DFT-PBEsol gives orthorhombic TiMgK₂O₄ (Pmm2, No. 25) a formation energy of -2.28 eV/atom.
r2SCAN+rVV10 gives TaNbW2S8 (Pmm2) (remark: doubtful: it includes the strain energy of another functional's geometry) a formation energy of -1.09 eV/atom.
DFT (LDA) predicts that Y2Si2O7 (P21/m) (remark: doubtful: it includes the strain energy of another functional's geometry) has an energy relative to the C2/m structure of 5.92 meV/atom.
PBE+D3(BJ) gives Mo2Se3Te (P3m1) (+1.2% biaxial strain in the (0001) plane) a hole mass (harmonic mean over directions) of 1.012 m_e, an energy relative to the unstrained cell of 3.518 meV/atom and a mean in-plane stress, positive in tension of 2.340 GPa.